{"formula": "VMn7Si16O40", "sg": "P1, No. 1", "xc": "r2SCAN+U", "remark": "the magnetic order is undecided", "total magnetic moment per atom [μB/atom]": 0.03}
{"formula": "BPH", "sg": "P3m1, No. 156", "xc": "r²SCAN", "total magnetic moment per atom [μB/atom]": 0.00}
{"formula": "BaGeSi5N8", "sg": "Pmn2_1, No. 31", "xc": "HSE", "total magnetic moment per atom [μB/atom]": 0.00}
{"formula": "CsPt2Ge", "sg": "P63/mmc", "xc": "r²SCAN", "total magnetic moment per atom [μB/atom]": 0.00}
{"formula": "lithium nickel vanadium oxide (LiNiVO4)", "sg": "P4_122, No. 91", "xc": "r2SCAN+U", "remark": "the magnetic order is undecided", "total magnetic moment per atom [μB/atom]": 0.29}
{"formula": "TaLi6Sb17O48", "sg": "C2, No. 5", "xc": "HSE", "total magnetic moment per atom [μB/atom]": 0.00}
{"formula": "barium tin ruthenium oxide (Ba4Sn2RuO10)", "sg": "I4/mmm, No. 139", "xc": "r²SCAN", "remark": "the magnetic order is undecided", "total magnetic moment per atom [μB/atom]": 0.12}
{"formula": "FeTi4Ge3O16", "sg": "Pmmm", "xc": "r2SCAN+U", "total magnetic moment per atom [μB/atom]": 0.17}
{"formula": "ordered MgSn0.5Si0.5P2", "sg": "I-4, No. 82", "xc": "r2SCAN+rVV10", "total magnetic moment per atom [μB/atom]": 0.00}
{"formula": "In4Zn5As4Te5", "sg": "Cmc2_1, No. 36", "xc": "r2SCAN+rVV10", "total magnetic moment per atom [μB/atom]": 0.00}
{"formula": "sodium vanadium oxide (Na3V5O14)", "sg": "P31m, No. 157", "xc": "r²SCAN", "total magnetic moment per atom [μB/atom]": 0.00}
{"formula": "indium tantalum sulfide (InTa3S6)", "sg": "P-62m, No. 189", "xc": "r²SCAN", "total magnetic moment per atom [μB/atom]": 0.00}
{"formula": "Sc2ZrTl2B4", "sg": "P-3m1", "xc": "r²SCAN", "total magnetic moment per atom [μB/atom]": 0.00}
{"formula": "CuAsO2", "sg": "Pbcm, No. 57", "xc": "r2SCAN+rVV10", "total magnetic moment per atom [μB/atom]": 0.00}
{"formula": "LiSiB6", "sg": "Cmce, No. 64", "xc": "r2SCAN+rVV10", "total magnetic moment per atom [μB/atom]": 0.00}
{"formula": "ZnSO4", "sg": "Pnma", "xc": "HSEsol", "total magnetic moment per atom [μB/atom]": 0.00}